First-principles data

## gaseous Bi(SiH3)⁺, doublet, cation of: (silyl)bismuth
ωB97X-D3(BJ) results
Hirshfeld charge q(Bi): 0.78 e
q_Hirshfeld(SiH3): 0.22 e
Hirshfeld ρs(Bi): 0.94
Hirshfeld-partitioned spin population of the silyl substituent: 0.06

## gaseous BiF5⁻, doublet, anion of: bismuth pentafluoride
ωB97X-D3(BJ) results
Hirshfeld charge q(Bi): 0.71 e
lowest Hirshfeld partial charge on any F atom: -0.35 e
most positive Hirshfeld charge on a single F atom: -0.34 e
Hirshfeld ρs(Bi): 0.24
lowest Hirshfeld spin population on a single F atom: 0.14
highest fluorine atomic spin population (Hirshfeld): 0.16